Calculated properties

Calculations on Ru located at the Σ5 (001) twist grain boundary of fcc Cu (one impurity atom per 0.64 nm²) with PBEsol (remark: the same calculation in r2SCAN missed its lab check) yield a lowest segregation energy, referenced to a substitutional site in bulk Cu (negative values favour segregation) of -0.05 eV.